| Compound | Symmetry | Case | Functional | Remark | Result |
|---|---|---|---|---|---|
| tetragonal GaZn4Au3La2 | #115 | indium substitutional on zinc (site 1 of 3), 1 in 16 | HSE06 | - | ΔE_sub -0.2 eV |
| cubic FeLaSr2O6 | #225 | - | WC | not the ground state | net magnetization 0.3 μB/atom |
| rhombohedral ZrBrCl | #160 | freestanding sheet, 2 layers | LDA | doubtful | EA 3.7 eV |
| tetragonal Rh2Cr(101) slab | #139 | 12.9 Å film | MS-PBEl | - | electron work function 4.4 eV |
| tetragonal SnMg4Sb | #123 | - | r2SCAN | - | a-axis length 4.785 Å; c-axis lattice parameter 6.872 Å |
| tetragonal Mo5W4Nb(110) slab | #123 | 8.9 Å film | HSEsol | - | N(E) within ~0.2 eV of EF 0.553 states/eV per atom |
| orthorhombic Au3RhNi2Ag6 | #65 | - | HSE06 | - | formation energy 0.2 eV/atom |
| cubic ZnRhSb(110) slab | #216 | 4.3 Å film | PET-OMat-S (machine-learned potential) | - | γ_surf 0.8 J/m² |